Calculations on the reaction [C2H5S]* + MoCl5 → Cl* + [C2H5S]MoCl4 at a full inhibitor layer of ethanethiol (bound by EtSH → C2H5S* + ½ H2; 5.9 per nm²) on bare (110) face of molybdenum (1.54 nm² cell, gas at 10 Pa) with transition-state theory on optB88-vdW//r²SCAN+rVV10 (remark: not checked against measurements; each molecule is taken to wait as the bound ion; from a constrained structure, not a true saddle; the adsorbed precursor is ionized, so this holds only at about one per cell; the products lie above the transition state; the top may be a constrained point on the way into the layer; with estimated vibrations) yield a log10 of the site-normalized net reaction rate in s⁻¹ at 250 °C, with competing channels neglected of -3.3, a log10 of the site-normalized net reaction rate in s⁻¹ at 400 °C, with competing channels neglected of 0.2 and a log10 of the site-normalized net reaction rate in s⁻¹ at 550 °C, with competing channels neglected of 2.3.